Calculated properties

compound & symmetry & case & functional & remark & result & lab value \\
\hline
Pb2MgI6 & P-31m & - & r²SCAN+D3(BJ) & - & mean electron effective mass 0.42 m_e & - \\
SrCu2In2 & I4/mmm & - & BLYP & - & density of states within about 0.2 eV of the Fermi level 0.544 states/eV per atom & - \\
HfAg5 & P4/mmm & +2% biaxial strain in the (001) plane, other dimensions held & DFT-r2SCAN & - & density of states within about 0.2 eV of the Fermi level 0.560 states/eV per atom; energy relative to the unstrained cell 9.334 meV/atom; mean in-plane stress, positive in tension 3.854 GPa & - \\
TiAuIn2 & P4/mmm & -2.4% uniaxial strain along [001] & DFT-HSE06 & - & volume 19 Å³/atom & - \\
rhombohedral Ir4SbAs3Se4 & #146 & - & SCAN & doubtful: it includes the strain energy of another functional's geometry & formation energy -0.6 eV/atom & - \\
trigonal ordered In0.75Al0.25As & #156 & biaxially strained by +0.75% in the (0001) plane & DFT-r2SCAN & - & theoretical smallest direct gap 0.527 eV & - \\
trigonal ordered YCuGe0.5Sn0.5 & #156 & - & PET-OMAD-S (machine-learned potential) & - & volume 19 Å³/atom & - \\
alpha-quartz germanium dioxide & - & under uniaxial strain of -1.6% in the [1-100] direction & MACE-MPA-0+D3(BJ) (machine-learned potential) & - & energy relative to the unstrained cell 0.644 meV/atom; uniaxial stress, positive in tension -0.949 GPa & - \\
rhombohedral arsenic triselenide (As2Se3) & #166 & biaxially strained by +3.6% in the (0001) plane & HSE06+D3 & - & theoretical smallest direct gap 0.609 eV; energy relative to the unstrained cell 22.71 meV/atom; mean in-plane stress, positive in tension 4.269 GPa & unstrained As2Se3 (phase not stated): smallest direct gap = 2.2 eV (single crystal, optical absorption and photoconduction) \\
monoclinic ordered HfSnSe2.5S1.5 & #8 & - & rev-vdW-DF2 & - & theoretical band gap 0.6 eV & - \\
Ti2Cu4Ni2B & I4/mmm & - & DFT-HSE06 & - & density of states within about 0.2 eV of the Fermi level 0.711 states/eV per atom & - \\
Ba4GeP & P4/mmm & - & DFT-PBEsol & - & formation energy -0.7 eV/atom & - \\